Ba2AuAl2 (R-3m, #166) | r²SCAN | density: 4.991 g/cm³ | mean distance to the nearest neighbour: 2.946 Å | lattice constant a: 4.396 Å | lattice constant c: 31.35 Å | mean distance from the Au site to its 6 nearest neighbours: 2.628 Å